DFT results

Compound & Symmetry & Theory & Result \\
\hline
GaVI$_4$ & P2/m & r²SCAN+U+rVV10 & Fermi-level density of states g(E$_F$) in the presence of SOC 0.25 per eV per atom \\
HfTi$_2$C$_3$ & Immm & r2SCAN & Fermi-level density of states g(E$_F$) in the presence of SOC 0.13 per eV per atom; cohesive energy per atom with spin-orbit coupling (SOC) 7.33 eV per atom \\
Sr$_2$Au$_3$In$_6$ & P-62m & r2SCAN & Fermi-level density of states g(E$_F$) in the presence of SOC 0.34 per eV per atom \\
HfCu$_6$Ga$_6$ & Immm & r2SCAN & Fermi-level density of states g(E$_F$) in the presence of SOC 0.21 per eV per atom \\
RbTl$_2$U$_3$Se$_8$ & Cm & r²SCAN+rVV10 & Fermi-level density of states g(E$_F$) in the presence of SOC 0.15 per eV per atom \\
Mn$_2$RhIr$_9$ & P4/mmm & r2SCAN & Fermi-level density of states g(E$_F$) in the presence of SOC 0.88 per eV per atom; cohesive energy per atom with spin-orbit coupling (SOC) 5.93 eV per atom \\
Sc2HfAl & P4/mmm & r2SCAN & Fermi-level density of states g(E$_F$) in the presence of SOC 0.85 per eV per atom; cohesive energy per atom with spin-orbit coupling (SOC) 4.63 eV per atom \\
PtAuSe4 & C2/m & r²SCAN+rVV10 & Fermi-level density of states g(E$_F$) in the presence of SOC 0.32 per eV per atom \\
La$_2$PtAu$_3$Ge$_4$ & P-4m2 & r2SCAN & Fermi-level density of states g(E$_F$) in the presence of SOC 0.43 per eV per atom \\
Ta$_6$NiRu & Pm-3 & r2SCAN & Fermi-level density of states g(E$_F$) in the presence of SOC 0.64 per eV per atom; cohesive energy per atom with spin-orbit coupling (SOC) 7.16 eV per atom \\
CaEuAu2Sb2 & P3m1 & r²SCAN+rVV10 & Fermi-level density of states g(E$_F$) in the presence of SOC 0.08 per eV per atom \\
TaNb$_4$Si$_3$ & I4/mcm & r2SCAN & Fermi-level density of states g(E$_F$) in the presence of SOC 0.43 per eV per atom; cohesive energy per atom with spin-orbit coupling (SOC) 6.54 eV per atom \\